DFT results

With PBEsol, we obtain for the (100) surface of Sr2Pt2Al3 in C2/m (4.9 Å film) (remark: doubtful) an E_vac − E_F of 2.4 eV. Calculations on germanium incorporated on the selenium sublattice (site 1 of 3) in orthorhombic Ag3 P1 Se4 in Pmn21, #31 (site fraction 1/16) with PBEsol yield a substitution energy of 1.0 eV.